{"formula": "orthorhombic SrZrO3", "sg": "Cmcm, no. 63", "lab value": "SrZrO3 (Pnma): density 5.48 g/cm³", "xc": "HSE06 hybrid DFT", "calculated Eg^dir [eV]": 5.12, "calculated SOC-corrected band gap [eV]": 5.11, "density [g/cm³]": 5.45, "E_compound − E_competing phases [meV atom⁻¹]": 7}